Computed values

FeBe (P63/mmc, No. 194) by DFT (r2SCAN) => net moment 0.00 μB/atom
pyrite-type palladium diarsenide by DFT (r2SCAN) => energy of formation -0.35 eV/atom
In3O4F (C2/m), start: HSE06 by G0W0 from HSE06 => least direct gap by G0W0 from HSE06 3.59 eV, excess of the least direct gap over the band gap by G0W0 from HSE06 0.48 eV
Rb2HfZr3O9 (R3m, No. 160) by DFT (r2SCAN) => volume 15.4 Å³/atom
NaCu2W2Cl9 (P-6, No. 174) by DFT (r2SCAN) => energy of formation -0.99 eV/atom
InAlO3 (Pnma) by DFT-PBE => density 6.22 g/cm³, energy above competing phases 63 meV/atom, cohesive energy 5.23 eV/atom
Li7Y3Ag2P6 (P31m) by DFT (r2SCAN) => calculated least direct gap 1.52 eV
Ba4PbBi3O12 (R-3) by DFT (r2SCAN) => energy of formation -1.97 eV/atom